First-principles data

| Formula | Space group | Method | RPA atomization energy per atom [eV per atom] | experimental value |
|---|---|---|---|---|
| Ti4Ge3 | I-43d | the RPA on formation and cohesion (on r2SCAN's orbitals) | 4.91 | - |
| Ti2Re | P-3m1 | the RPA on formation and cohesion (on r2SCAN's orbitals) | 5.98 | - |
| wurtzite InN | P63mc | the RPA on formation and cohesion (on r2SCAN's orbitals) | 3.66 | cohesive energy = 3.86 eV per atom (heats of formation) |
| B2 FeCo | Pm-3m | the RPA on formation and cohesion (on r2SCAN's orbitals) | 4.34 | - |
| Ti4Ni3Pd9 | P-6m2 | the RPA on formation and cohesion (on r2SCAN's orbitals) | 4.57 | - |